V4MoRu3 (Pmmm) was studied in r2SCAN meta-GGA, where its elastic stiffness constant C44 equals 122 GPa, its elastic stiffness constant C55 equals 103 GPa and its elastic stiffness constant C66 equals 97.9 GPa.
C8H7NO3S (P2_1/m) was studied in r2SCAN+rVV10, where its elastic stiffness constant C46 equals -0.3 GPa.
Within r2SCAN meta-GGA, Ti7Mn2 (C2/m) is found to have an elastic stiffness constant C44 of 38.7 GPa, an elastic stiffness constant C55 of 58.9 GPa, an elastic stiffness constant C66 of 60.7 GPa, an elastic stiffness constant C15 of -16.4 GPa, an elastic stiffness constant C25 of 4.5 GPa and an elastic stiffness constant C35 of 10.4 GPa.
LaGdCu2O2S2 (P4mm) was studied in r2SCAN meta-GGA, where its elastic stiffness constant C11 equals 190 GPa, its elastic stiffness constant C12 equals 51.1 GPa, its elastic stiffness constant C13 equals 63.0 GPa, its elastic stiffness constant C33 equals 122 GPa, its elastic stiffness constant C44 equals 29.7 GPa and its elastic stiffness constant C66 equals 47.5 GPa.
Within r2SCAN+rVV10, La2TeS (R-3m) is found to have an elastic stiffness constant C11 of 116 GPa, an elastic stiffness constant C12 of 40.9 GPa, an elastic stiffness constant C13 of 54.8 GPa, an elastic stiffness constant C33 of 106 GPa, an elastic stiffness constant C44 of 56.9 GPa and an elastic stiffness constant C14 of 26.9 GPa.
Ba3Ga8 (Immm) was studied in r2SCAN meta-GGA, where its elastic stiffness constant C44 equals 33.3 GPa, its elastic stiffness constant C55 equals 37.6 GPa and its elastic stiffness constant C66 equals 30.7 GPa.
Zr3Rh2Au (P4/mmm) was studied in r2SCAN meta-GGA, where its elastic stiffness constant C11 equals 159 GPa, its elastic stiffness constant C12 equals 158 GPa, its elastic stiffness constant C13 equals 156 GPa, its elastic stiffness constant C33 equals 195 GPa, its elastic stiffness constant C44 equals 41.6 GPa and its elastic stiffness constant C66 equals 41.8 GPa.
Within r2SCAN+rVV10, Nb(AsF6)F4 (P-1) is found to have an elastic stiffness constant C11 of 38.2 GPa, an elastic stiffness constant C12 of 12.8 GPa, an elastic stiffness constant C13 of 7.1 GPa, an elastic stiffness constant C22 of 22.7 GPa, an elastic stiffness constant C23 of 5.7 GPa and an elastic stiffness constant C33 of 25.0 GPa.